First-principles data

[r2SCAN+rVV10] H-covered Si(110) surface, apart from the reacting sites, reaction SiH3CH3(g) → SiH2CH3* + H* (dissociative adsorption) at two bonded surface atoms (bare Ge and bare Ge), lateral cell area of 1.25 nm²: length of the new Si-Ge bond in the product = 2.39 Å, length of the new H-Ge bond in the product = 1.54 Å
[r2SCAN+rVV10] clean Ge(001)-2×1, reaction SiH2(g) → SiH2* (addition to dangling bonds; the Si atom bridges the two sites) at the two atoms of one dimer (bare Ge and bare Ge), 2.56 nm² cell: length of the new Si-Ge bond in the product (shorter of two) = 2.36 Å, length of the new Si-Ge bond in the product (longer of two) = 2.37 Å
[r2SCAN+rVV10] clean Si0.75Ge0.25(001)-(2×1) surface, pseudomorphically strained to Si (−1.0% strain), reaction SiH4(g) → SiH3* + H* (dissociative adsorption; SiH3 goes to the Ge atom and H to the Si atom) at the two atoms of one dimer (bare Si and bare Ge), lateral cell area of 2.36 nm² (remark: one random arrangement of the alloy): length of the new Si-Ge bond in the product = 2.37 Å, length of the new H-Si bond in the product = 1.49 Å